We ran r2SCAN meta-GGA on Al<sub>5</sub>TiMg<sub>2</sub> [I4/mmm, no. 139] and found that its mean atomic volume is 17.0 Å³ per atom. When Ca5Ge2N6 [C2/m] is calculated with r2SCAN meta-GGA, the mean atomic volume is 14.9 Å³ per atom. We ran r2SCAN meta-GGA on MnRu3Si2 [P4/mmm] and found that its mean atomic volume is 12.7 Å³ per atom. We ran r2SCAN meta-GGA on GaIr<sub>4</sub>Ti<sub>5</sub> [P4/mmm, no. 123] and found that its mean atomic volume is 15.1 Å³ per atom. When AuSc<sub>4</sub>AsSe<sub>2</sub> [P2/m, no. 10] is calculated with r2SCAN meta-GGA, the mean atomic volume is 20.8 Å³ per atom. We ran r2SCAN meta-GGA on AlLi<sub>3</sub>Sb<sub>2</sub> [Ibam, no. 72] and found that its mean atomic volume is 22.0 Å³ per atom. When RhFe<sub>3</sub>Sc<sub>2</sub> [P6<sub>3</sub>/mmc, no. 194] is calculated with r2SCAN meta-GGA, the mean atomic volume is 15.2 Å³ per atom. When GeOSe [Cc] is calculated with r2SCAN meta-GGA, the mean atomic volume is 22.4 Å³ per atom. We ran r2SCAN meta-GGA on RhRuSc<sub>2</sub> [P4/mmm, no. 123] and found that its mean atomic volume is 16.4 Å³ per atom. When Gd<sub>3</sub>ONS<sub>2</sub> [C2/m, no. 12] is calculated with r2SCAN meta-GGA, the mean atomic volume is 20.1 Å³ per atom. When Pb<sub>5</sub>SrBr<sub>12</sub> [C2/m, no. 12] is calculated with r²SCAN+rVV10, the mean atomic volume is 35.3 Å³ per atom. When InCoLa<sub>5</sub> [P4/mmm, no. 123] is calculated with r2SCAN meta-GGA, the mean atomic volume is 30.4 Å³ per atom.